First-principles data

compound & space group & method & remark & calculated Eg [eV] & experiment \\
\hline
β-silicon(IV) bromide & - & HSE06@PBE & - & 5.34 & - \\
BaSrTi2O6 (BST 50/50) & I4mm & DFT (PBE) & doubtful: the cell's symmetry or starting geometry may have kept it from a lower structure & 1.86 & Ba0.5Sr0.5TiO3 (alloy, Pm-3m): optical gap = 3.96 eV (film) \\